Calculated properties

Q: What does HSE06 ΔSCF give for a Si atom (bonded to 4 Si at 2.36 to 2.60 Å; 2.2 Å from the defect's centre; 7.9 Å into the Si from the other interface) at a Si vacancy (charge -2; 9.3 Å into the Si from the interface) in a stack of Si<sub>3</sub>N<sub>4</sub>/Si(001) (remark: atoms' shifts narrowly missed their lab check; one small model of the interface; the frozen core made Si's shifts 12% too large in test molecules)?
A: The Si 2p core-level shift relative to the mean binding energy inside defect-free Si is -0.90 eV.

Task: estimate the PBEsol ΔSCF on HSE06 geometries result for a Si atom (bonded to 1 H at 1.70 Å and 4 Si at 2.34 to 2.52 Å; bonded to the added H; 7.0 Å into the Si from the interface) at interstitial H (charge -1; 8.4 Å into the Si from the interface) in a stack of SiO<sub>2</sub>/Si(110) (remark: atoms' shifts narrowly missed their lab check; one small model of the interface; the frozen core made Si's shifts 12% too large in test molecules).
Answer: Si 2p core-level shift relative to the mean binding energy inside defect-free Si -0.41 eV, Si 2p core-level shift in the initial-state approximation, relative to the average for atoms inside the silicon in the absence of the defect -0.44 eV and final-state component of the Si 2p CLS (vs. defect-free Si interior average) 0.03 eV

Q: What does PBEsol ΔSCF on HSE06 geometries give for a Si atom (bonded to 1 H at 1.48 Å, 2 O at 1.64 to 1.65 Å and 1 Si at 2.31 Å; bonded to the added H; 0.2 Å into the Si0.5Ge0.5 from the interface) at interstitial H (charge 0; spin moment 1 μB; 0.6 Å into the amorphous SiO2 from the interface) in a stack of SiO<sub>2</sub>/Si<sub>0.5</sub>Ge<sub>0.5</sub>(001) strained to Si (remark: atoms' shifts narrowly missed their lab check; one small model of the interface; the alloy is an ordered stand-in; the mean of any spin-split line; includes a wider rearrangement of the stack; the frozen core made Si's shifts 12% too large in test molecules)?
A: The Si 2p binding energy minus its average over interior sites of the Si<sub>0.5</sub>Ge<sub>0.5</sub> without the defect is 1.70 eV.

Task: estimate the r2SCAN ΔSCF result for a substitutional Be impurity at the Ga site adjacent to a substitutional Si impurity at the Ga site in wurtzite gallium mononitride (charge 0, atom: Si with 4 N at 1.75 to 1.81 Å, part of the defect) (remark: such values missed their lab check; the frozen core may make Si's shifts 10 to 20% too large).
Answer: Si 2p core-level binding energy shift relative to substitutional Si on the Ga site in charge state +1 -0.52 eV, initial-state Si 2p binding-energy shift with respect to the Si_Ga defect with charge +1 -0.53 eV and final-state screening term in ΔE<sub>B</sub>(Si 2p) relative to Si_Ga(q = +1) 0.01 eV

Q: What does HSE06 ΔSCF give for a Si atom (bonded to 3 O at 1.63 to 1.64 Å and 1 Si at 2.56 Å; 1.4 Å from the defect's centre; 4.1 Å into the amorphous SiO2 from the interface at the C face (000-1) of 4H-SiC) at an O vacancy (charge 0; 5.4 Å into the amorphous SiO2 from the interface at the C face (000-1) of 4H-SiC) in a stack of nitrided SiO<sub>2</sub> on the 4H-SiC{0001} faces (remark: atoms' shifts narrowly missed their lab check; one small model of the interface; the frozen core made Si's shifts 12% too large in test molecules; includes this model's interface dipole)?
A: The Si 2p core-level shift (CLS) referenced to the average binding energy inside the 4H-SiC with the defect absent is 1.97 eV.

Task: estimate the HSE06 ΔSCF result for a Si atom (bonded to 3 O at 1.60 to 1.62 Å and 1 Si at 2.37 Å; 1.3 Å from the defect's centre; 4.1 Å into the amorphous SiO2 from the interface) at an O vacancy (charge 0; 3.1 Å into the amorphous SiO2 from the interface) in a stack of amorphous Al2O3 on amorphous SiO2 (remark: atoms' shifts narrowly missed their lab check; one small model of the interface; the frozen core made Si's shifts 12% too large in test molecules).
Answer: Si 2p core-level shift with respect to the mean binding energy in the interior of a-SiO<sub>2</sub> without the defect -0.67 eV

Q: What does HSE06 ΔSCF give for a Si atom (bonded to 1 H at 1.65 Å, 3 Si at 2.32 to 2.34 Å and 1 Ge at 2.58 Å; bonded to the added H; 6.6 Å into the Si0.5Ge0.5 from the interface) at interstitial H (charge -1; 7.5 Å into the Si0.5Ge0.5 from the interface) in a stack of Si<sub>0.5</sub>Ge<sub>0.5</sub> grown pseudomorphically on Si(001) (remark: atoms' shifts narrowly missed their lab check; one small model of the interface; the frozen core made Si's shifts 12% too large in test molecules)?
A: The Si 2p chemical shift relative to the same atom in the absence of the defect is -0.44 eV.

Task: estimate the PBEsol ΔSCF on HSE06 geometries result for a Si atom (bonded to 1 H at 1.42 Å and 3 O at 1.61 to 1.66 Å; bonded to the added H; 1.1 Å into the amorphous SiO2 from the interface) at an O vacancy with added 2 H (charge 0; 0.3 Å into the amorphous SiO2 from the interface) in a stack of orthorhombic Hf<sub>0.5</sub>Zr<sub>0.5</sub>O<sub>2</sub>(100)/amorphous SiO<sub>2</sub> stack (remark: atoms' shifts narrowly missed their lab check; one small model of the interface; the alloy is an ordered stand-in; atoms move off their sites; the frozen core made Si's shifts 12% too large in test molecules).
Answer: Si 2p core-level shift with respect to the mean binding energy in the interior of a-SiO<sub>2</sub> without the defect -0.60 eV, Si 2p core-level shift in the initial-state approximation, relative to the average for atoms inside the amorphous SiO<sub>2</sub> in the absence of the defect -0.07 eV and core-hole relaxation contribution to the Si 2p chemical shift vs. the defect-free a-SiO<sub>2</sub> interior average -0.53 eV